rhombohedral Mg4V3O7 in R-3, no. 148
functional: HSE06
largest local moment: 2.19 μ_B
net magnetization: 0.00 T
magnetic energy difference ΔE = E_other − E_FM (lowest-energy other order): -244 meV per magnetic atom

monoclinic Au3IrOF4 in C2, no. 5
functional: r2SCAN
largest local moment: 0.40 μ_B
net magnetization: 0.00 T
modulus of the electron spin polarization P(E_F): 0.00 %
magnetic energy difference ΔE = E_other − E_FM (lowest-energy other order): -19 meV per magnetic atom